Simulation summary

Compound, Method, Nearest surface N distance from adsorbate Ti [angstrom], d_min(Ti_ads-Ti_surf) [angstrom], Nearest surface Ti distance from adsorbate O [angstrom], Maximum C-C bond length within the adsorbate [angstrom], Largest Ti-O bond length inside the adsorbate [angstrom], Largest C-O bond length inside the adsorbate [angstrom]
Ti(CH3CH(CH3)O)4(NH3) adsorbed on N/Ti-terminated TiN(100), rev-vdW-DF2, 1.99, 2.92, 2.09, 1.53, 2.05, 1.43